{"compound": "(100) NdCo₂B₂ surface", "space_group": "I4/mmm", "system": "slab thickness = 3.5 Å", "method": "PBEsol+DMFT", "highest long-lived on-site d-electron moment in the paramagnetic (PM) phase [μ_B]": 0.566, "maximum instantaneous local moment of a d shell [μ_B]": 1.526, "effective mass enhancement": 1.905}
{"compound": "Ti2Mo5", "space_group": "R-3m", "method": "PBEsol+DMFT", "highest long-lived on-site d-electron moment in the paramagnetic (PM) phase [μ_B]": 0.088, "maximum instantaneous local moment of a d shell [μ_B]": 1.762}
{"compound": "Ni₃AuO", "space_group": "Pm3̄m", "method": "PBEsol+DMFT", "highest long-lived on-site d-electron moment in the paramagnetic (PM) phase [μ_B]": 0.318, "maximum instantaneous local moment of a d shell [μ_B]": 1.038}
{"compound": "FeCoTe₄", "space_group": "P2/m", "system": "two-dimensional crystal, number of layers: 2", "method": "PBEsol+DMFT", "highest long-lived on-site d-electron moment in the paramagnetic (PM) phase [μ_B]": 1.528, "maximum instantaneous local moment of a d shell [μ_B]": 2.117, "effective mass enhancement": 2.608}
{"compound": "HfTi₂O", "system": "(100)-oriented film, slab thickness of about 9 Å, surface indexed in the ordered cell", "method": "PBEsol+DMFT", "highest long-lived on-site d-electron moment in the paramagnetic (PM) phase [μ_B]": 0.284, "maximum instantaneous local moment of a d shell [μ_B]": 1.604, "effective mass enhancement": 1.231}
{"compound": "(001) VP₄ surface", "space_group": "C2/c", "system": "slab thickness = 8.1 Å", "method": "PBEsol+DMFT", "highest long-lived on-site d-electron moment in the paramagnetic (PM) phase [μ_B]": 1.174, "maximum instantaneous local moment of a d shell [μ_B]": 2.161, "effective mass enhancement": 2.459}
{"compound": "D0c Pt₃Al", "system": "substitutional Mn impurity at the Al site, 1/8 substitution", "method": "PBEsol+DMFT", "highest long-lived on-site d-electron moment in the paramagnetic (PM) phase [μ_B]": 4.120, "maximum instantaneous local moment of a d shell [μ_B]": 4.207}
{"compound": "Cr₇Se₈", "space_group": "C2/m", "system": "neutral vacancy on the Se sublattice (site 2 of 3), periodic cell with 30 atoms", "method": "PBEsol+DMFT", "highest long-lived on-site d-electron moment in the paramagnetic (PM) phase [μ_B]": 4.508, "maximum instantaneous local moment of a d shell [μ_B]": 4.570}
{"compound": "(101̄0) Ti₂PtAl₃ surface", "space_group": "P6₃/mmc", "system": "slab thickness = 8.9 Å", "method": "PBEsol+DMFT", "highest long-lived on-site d-electron moment in the paramagnetic (PM) phase [μ_B]": 0.420, "maximum instantaneous local moment of a d shell [μ_B]": 1.692, "effective mass enhancement": 1.334}
{"compound": "Cu2CdGeTe4", "space_group": "I-42m", "system": "Ni substituting for Cu, 1 in 8", "method": "PBEsol+DMFT", "highest long-lived on-site d-electron moment in the paramagnetic (PM) phase [μ_B]": 0.824, "maximum instantaneous local moment of a d shell [μ_B]": 1.040}
{"compound": "Ti₂TaVN₂", "space_group": "P4mm", "method": "PBEsol+DMFT", "highest long-lived on-site d-electron moment in the paramagnetic (PM) phase [μ_B]": 0.240, "maximum instantaneous local moment of a d shell [μ_B]": 1.834, "effective mass enhancement": 1.215}
{"compound": "full-Heusler TiMn2Ge", "space_group": "Fm-3m", "system": "(110) surface, 8.2 Å film", "method": "PBEsol+DMFT", "highest long-lived on-site d-electron moment in the paramagnetic (PM) phase [μ_B]": 2.081, "maximum instantaneous local moment of a d shell [μ_B]": 2.714}
{"compound": "Cs₂PdH₄", "space_group": "P4₂/mnm", "method": "PBEsol+DMFT", "highest long-lived on-site d-electron moment in the paramagnetic (PM) phase [μ_B]": 0.016, "maximum instantaneous local moment of a d shell [μ_B]": 0.659}
{"compound": "CaV₂O₅", "space_group": "P2₁/m", "method": "PBEsol+DMFT", "highest long-lived on-site d-electron moment in the paramagnetic (PM) phase [μ_B]": 0.998, "maximum instantaneous local moment of a d shell [μ_B]": 1.580}
{"compound": "clinopyroxene MgGeO3", "space_group": "C2/c", "system": "Mo substituting for Mg (site 2 of 2), 25% Mo", "method": "PBEsol+DMFT", "highest long-lived on-site d-electron moment in the paramagnetic (PM) phase [μ_B]": 2.806, "maximum instantaneous local moment of a d shell [μ_B]": 2.948}
{"compound": "VPd3", "space_group": "Pm-3m", "system": "Pb substituting for V, 1 in 8", "method": "PBEsol+DMFT", "remark": "not the ground state", "highest long-lived on-site d-electron moment in the paramagnetic (PM) phase [μ_B]": 2.020, "maximum instantaneous local moment of a d shell [μ_B]": 2.580}